First-principles data

When 2H-SiC(11-20) (H-terminated 6.2 Å slab) is calculated with GGA-PBEsol, the surface energy γ relative to the bulk crystal and gas-phase H2 is 0.001 J/m2.